Simulation summary

| Compound | Space group | Theory | Remark | Formation energy per atom [eV atom⁻¹] | measured |
|---|---|---|---|---|---|
| AlIn3O6 | R3 | LDA | doubtful: it includes the strain energy of another functional's geometry | -2.28 | - |
| orthorhombic WTa₃ | Cmmm, No. 65 | HSE06 | - | -0.02 | - |
| triclinic BaSr₂NiS₂O₂ | P1, No. 1 | GAM | doubtful: it includes the strain energy of another functional's geometry | -1.50 | - |
| orthorhombic Hf₂ZrTa₃Ti₆ | Cmmm, No. 65 | PET-OMat-S (machine-learned potential) | - | 0.07 | - |
| tetragonal ZrGeO₄ (zirconium orthogermanate) | I4̄m2, No. 119 | LDA | doubtful: it includes the strain energy of another functional's geometry | -2.78 | - |
| cubic PtNiSi | F4̄3m, No. 216 | MS-PBEl | - | -0.59 | - |
| Pb2ZrHfO6 | R3m | SevenNet-0 (machine-learned potential) | - | -2.54 | - |
| tetragonal CdPbSe₂ | P4/mmm, No. 123 | HSE06 | - | -0.55 | - |
| hexagonal SrPdO₃ | P6₃22, No. 182 | r²SCAN+D3(BJ) | - | -1.65 | - |
| monoclinic PbHgSTe | Cm, No. 8 | r²SCAN | - | -0.33 | - |
| In2SeBr3Cl | Fmm2 | MACE-MPA-0 (machine-learned potential) | - | -0.61 | - |
| monoclinic RbBr₂ | C2/m, No. 12 | r²SCAN | - | -1.48 | - |
| monoclinic Ag₃TiF₇ | Cm, No. 8 | r²SCAN | - | -2.31 | - |
| Al3BP3Sb | Pmm2 | r²SCAN | - | -0.30 | - |
| cubic Nb₂MoRu | Fm3̄m, No. 225 | vdW-DF3-opt1 | - | -0.23 | - |
| tetragonal Sc₂LaCu | P4mm, No. 99 | r²SCAN | - | -0.07 | - |
| triclinic CdInAlSe₃Te | P1, No. 1 | optB86b-vdW | doubtful: it includes the strain energy of another functional's geometry | -0.59 | - |
| orthorhombic Sn₄SSe₂Te | Cmmm, No. 65 | GGA-PBEsol | - | -0.40 | - |
| orthorhombic CoPd₅GeSi₂ | Amm2, No. 38 | SOGGA11 | - | -0.55 | - |
| trigonal KNaAu₂Te₂ | P3̄m1, No. 164 | MACE-MPA-0 (machine-learned potential) | - | -0.63 | - |
| monoclinic Cu₃TaSeS₂Te | Cm, No. 8 | PET-OMat-S (machine-learned potential) | - | -0.52 | - |
| hexagonal MgMoN₂ | P6₃mc, No. 186 | PET-OMat-S (machine-learned potential) | - | -0.63 | - |
| NiAuAgIn | I-4m2 | AM05 | - | -0.06 | - |
| monoclinic Au₅Sn | C2, No. 5 | HSE06 | doubtful: it includes the strain energy of another functional's geometry | -0.03 | Au5Sn (ζ′, hcp, R32): formation enthalpy -34.8 kJ/mol |
| cubic Cs₂RbWBr₆ | Fm3̄m, No. 225 | PET-MAD-S 1.6 (machine-learned potential) | - | -1.39 | - |
| trigonal GaAl₂BAs₄ | P3m1, No. 156 | TPSS | - | -0.16 | - |
| PbGe4Si | P3m1 | r²SCAN | - | 0.16 | - |
| orthorhombic FeNi₃B₂ | Fmm2, No. 42 | PET-OMat-S (machine-learned potential) | not the ground state | -0.25 | - |
| cubic Ni₂AuGa | Fm3̄m, No. 225 | r²SCAN | - | -0.15 | - |
| tetragonal Zr₅ScRu₂Pt₄ | I4mm, No. 107 | MACE-MPA-0 (machine-learned potential) | - | -0.87 | - |
| BaCaSn2O6 | Imm2 | SevenNet-0+D3(BJ) (machine-learned potential) | - | -2.34 | - |
| orthorhombic ZrTi₂O | Imma, No. 74 | r²SCAN+D3(BJ)-ATM | doubtful: the cells may differ in a second way, such as a distortion that only some of them made, so their differences needn't come from the stated change | -1.58 | - |